Task: estimate the sX-LDA result for Sr2CuCrO3S (space group #129).
Answer: net moment 0.4 μB per atom

Task: estimate the PBEsol+SOC result for FePt2 (space group #141).
Answer: net moment 1.2 μB per atom

Q: What does DFT (PBEsol) give for Ba4ZrTaRu2O12 (space group R-3m)?
A: The net moment is 0.1 μB per atom.

Task: estimate the DFT (PBEsol) result for the (010) surface of MnSbS2Cl (space group Pnma) (3.8 Å film) (remark: not the ground state).
Answer: net moment 1.0 μB per atom

Q: What does r2SCAN meta-GGA give for a (010)-oriented surface of TaNbMnB4 (space group #44) (6.4 Å thick)?
A: The net moment is 0.4 μB per atom.

Q: What does r2SCAN meta-GGA give for a (110)-oriented surface of TaCo2In (space group #225) (4.3 Å thick)?
A: The net moment is 0.5 μB per atom.

Q: What does DFT (PBEsol) give for a (101)-oriented surface of Co2PtNi2Al5 (space group #123) (5.5 Å thick)?
A: The net moment is 0.2 μB per atom.

Task: estimate the PBEsol+SOC result for a (001)-oriented surface of VNi (space group #129) (10.8 Å thick).
Answer: net moment 0.4 μB per atom

Q: What does HSE06 hybrid DFT give for Ta4Co3Ru5Al4 (space group P-43m)?
A: The net moment is 0.2 μB per atom.

Q: What does r2SCAN+rVV10 give for the (10-11) surface of FeNi6 (space group R-3) (4.1 Å film)?
A: The net moment is 1.1 μB per atom.

Q: What does DFT (PBEsol) give for FeCoNi8 (space group #83)?
A: The net moment is 0.9 μB per atom.

Task: estimate the HSE06 hybrid DFT result for dittmarite-type KH2NiPO5.
Answer: net moment 0.2 μB per atom

Q: What does MS0 give for Co7Ni (space group #225)?
A: The net moment is 1.6 μB per atom.

Task: estimate the DFT (PBEsol) result for a (11-20)-oriented surface of NaNiO6I (space group #149) (7.4 Å thick).
Answer: net moment 0.1 μB per atom

Q: What does HLE17 give for CaFe3O5 (space group Cmcm)?
A: The net moment is 1.6 μB per atom.

Q: What does DFT-LDA give for a (100)-oriented surface of FeIr2 (space group #12) (9.3 Å thick) (remark: not the ground state)?
A: The net moment is 0.9 μB per atom.

Task: estimate the DFT-LDA result for Mn2SSe2 (space group #166).
Answer: net moment 1.2 μB per atom

Task: estimate the HSEsol result for WTi2O6 (space group #162).
Answer: net moment 0.2 μB per atom

Task: estimate the DFT (PBEsol) result for MnCoRh2Al4 (space group #107).
Answer: net moment 0.2 μB per atom

Q: What does OFR2 give for Co3TlInO8 (space group #8)?
A: The net moment is 0.1 μB per atom.

Q: What does HSE06 hybrid DFT give for a (110)-oriented surface of K2OsBr6 (space group #12) (11.7 Å thick)?
A: The net moment is 0.2 μB per atom.

Q: What does DFT (PBEsol) give for Gd3CuO6 (space group P-1)?
A: The net moment is 2.1 μB per atom.

Task: estimate the PBEsol+SOC result for a slab cut parallel to the (010) plane of MgNi5 (≈11-Å-thick layer).
Answer: net moment 0.4 μB per atom

Task: estimate the BLYP result for a (100)-oriented surface of TiMnSb (space group #129) (8.1 Å thick) (remark: doubtful).
Answer: net moment 0.2 μB per atom